DFT results

HSE06 on r2SCAN geometries run on amorphous InGaZnO_x (In/Ga/Zn molar ratio 2/1/1), Ga atom (neighbours O at 1.87, 1.89, 1.90 and 1.92 Å; nearest metal In at 3.06 Å; 1.97 Å from the defect) at an O vacancy (charge +1; the missing O was bonded to 1 In, 1 Ga and 1 Zn; nearest metals Zn at 1.7 Å, Ga at 2.0 Å, In at 2.2 Å, Ga at 2.8 Å and Zn at 3.5 Å) (remark: a learned potential made the glass; it may ionize in a larger cell; this form is never the stable one in HSE06) finished: net s spin on the atom (in its PAW sphere) = 0.005 electrons, net p spin on the atom (in its PAW sphere) = 0.009 electrons, net d spin on the atom (in its PAW sphere) = 0.006 electrons
r2SCAN run on amorphous In-Ga oxide (In:Ga = 1:1), In atom (neighbours O at 2.09, 2.10, 2.13 and 2.29 Å; nearest metal Ga at 3.10 Å; 1.94 Å from the defect) with the most spin in its sphere at an O vacancy (charge +1; the missing O was bonded to 1 In and 2 Ga; nearest metals Ga at 1.7 Å, In at 1.9 Å, Ga at 2.5 Å, Ga at 3.3 Å and In at 3.4 Å) (remark: a learned potential made the glass; this form is never the stable one in HSE06) finished: net s spin on the atom (in its PAW sphere) = 0.070 electrons, net p spin on the atom (in its PAW sphere) = 0.083 electrons, net d spin on the atom (in its PAW sphere) = 0.009 electrons